formula, case, theory, remark, initial-state contribution to the O 1s binding energy shift from the average over O atoms in the defect-free film [eV], initial-state ΔBE(O 1s) vs. the same atom without the defect [eV]
"a-InGaZnO₄ (low density, 5.24 g/cc)", "O atom (bonded to 1 In and 2 Ga; 2.74 Å from the defect) at an O vacancy holding two H (charge 0; as two H on metals; the missing O was bonded to 2 In and 1 Ga; nearest metals Ga at 1.8 Å, In at 2.3 Å, In at 2.4 Å, Ga at 3.2 Å and Ga at 3.4 Å)", r²SCAN, not checked against measurements; a learned potential made the glass; with the core hole its sign may differ, 0.25, 0.15
amorphous oxide with a metal composition of In:Ga:Zn = 2:2:1, "O atom (bonded to 1 In, 1 Ga and 1 Zn; 3.50 Å from the defect) at interstitial H (charge -1; as a hydroxyl; nearest metals Ga at 2.4 Å, Zn at 2.6 Å, Zn at 2.6 Å, In at 2.8 Å and Ga at 2.9 Å)", r²SCAN, "not checked against measurements; a learned potential made the glass; it may ionize in a larger cell; metals trap two of the electrons, and in HSE06 such forms are almost never as stable as charge +1; without the cell's charged background, about 0.2 eV higher per unit of positive charge; with the core hole its sign may differ", -0.59, 0.01
"indium gallium oxide (amorphous, 1 In per 2 Ga)", "O atom (bonded to 2 In and 1 Ga; 3.95 Å from the defect) at interstitial H (charge -1; as a hydroxyl; nearest metals Ga at 2.5 Å, In at 2.6 Å, Ga at 2.6 Å, In at 2.8 Å and Ga at 2.9 Å)", r²SCAN, "not checked against measurements; a learned potential made the glass; metals trap two of the electrons, and in HSE06 such forms are almost never as stable as charge +1; includes a lasting rearrangement of the glass; without the cell's charged background, about 0.2 eV higher per unit of positive charge; with the core hole its sign may differ", -0.19, -0.14
amorphous oxide with a metal composition of In:Ga:Zn = 1:2:1, "O atom (bonded to 2 In and 1 Zn; 3.15 Å from the defect) at an O vacancy (charge +2; the missing O was bonded to 3 Ga; nearest metals Ga at 2.5 Å, Ga at 2.6 Å, Ga at 2.8 Å, Zn at 3.5 Å and Ga at 3.6 Å)", r²SCAN, "not checked against measurements; a learned potential made the glass; includes a lasting rearrangement of the glass; without the cell's charged background, about 0.2 eV higher per unit of positive charge; with the core hole its sign may differ", -0.70, -0.01
amorphous oxide with a metal composition of In:Ga:Zn = 4:2:3, "O atom (bonded to 1 In and 2 Ga; 3.77 Å from the defect) at an O vacancy holding two H (charge +2; as one H on metal and a hydroxyl; the missing O was bonded to 3 In; nearest metals In at 2.0 Å, In at 2.2 Å, In at 2.2 Å, Ga at 3.0 Å and Zn at 3.1 Å)", r²SCAN, "not checked against measurements; a learned potential made the glass; without the cell's charged background, about 0.2 eV higher per unit of positive charge; with the core hole its sign may differ", 0.42, 0.21
amorphous In-Ga-Zn oxide (In:Ga:Zn = 1:3:2), "O atom (bonded to 3 In and 1 Zn; 3.79 Å from the defect) at interstitial H (charge -1; as a hydroxyl; nearest metals Ga at 2.4 Å, Zn at 2.5 Å, In at 3.1 Å, Ga at 3.4 Å and Zn at 3.7 Å)", r²SCAN, "not checked against measurements; a learned potential made the glass; it may ionize in a larger cell; metals trap two of the electrons, and in HSE06 such forms are almost never as stable as charge +1; without the cell's charged background, about 0.2 eV higher per unit of positive charge; with the core hole its sign may differ", -0.49, 0.15
"indium gallium oxide (amorphous, 1 In per 5 Ga)", "O atom (bonded to 3 Ga; 3.82 Å from the defect) at interstitial H (charge -1; as a hydroxyl; nearest metals Ga at 2.6 Å, Ga at 2.6 Å, In at 2.8 Å, Ga at 3.1 Å and Ga at 3.1 Å)", r²SCAN, "not checked against measurements; a learned potential made the glass; metals trap two of the electrons, and in HSE06 such forms are almost never as stable as charge +1; without the cell's charged background, about 0.2 eV higher per unit of positive charge; with the core hole its sign may differ", 0.09, 0.12
"indium gallium oxide (amorphous, 3 In per 1 Ga)", "O atom (bonded to 2 In and 1 Ga; 3.94 Å from the defect) at an O vacancy (charge 0; the missing O was bonded to 1 In and 2 Ga; nearest metals Ga at 2.0 Å, In at 2.0 Å, Ga at 2.7 Å, Ga at 3.2 Å and In at 3.5 Å)", r²SCAN, not checked against measurements; a learned potential made the glass; with the core hole its sign may differ, -0.81, 0.08